At the DFT (r2SCAN) level, ErBi2O4Cl in No. 123 (T = 300 K) shows a κL along a in a single 100 nm grain of 6.8 W m-1 K-1, a b-axis lattice thermal conductivity of a single 100 nm grain of 6.8 W m-1 K-1 and a c-axis κph within one 100 nm crystallite of 0.84 W m-1 K-1. According to DFT (r2SCAN), Ba2AgTaO6 in No. 225 (T = 600 K) has a frequency ω at which the normalized cumulative κL reaches 50% of 72 cm⁻¹ and a frequency ω at which the normalized cumulative κL reaches 90% of 249 cm⁻¹. According to r2SCAN with spin–orbit coupling, electrons in Ca(N3)2 in No. 70 has a peak τ-scaled power factor σS²/τ at room temperature of 6.0 ×10¹⁰ W/(m K² s), a peak τ-scaled power factor σS²/τ at 600 K of 16 ×10¹⁰ W/(m K² s) and a peak τ-scaled power factor σS²/τ at 900 K of 26 ×10¹⁰ W/(m K² s). According to DFT (r2SCAN), Ca6GaN5 in P63/mcm has a frequency of the highest polar LO mode of 716 cm⁻¹.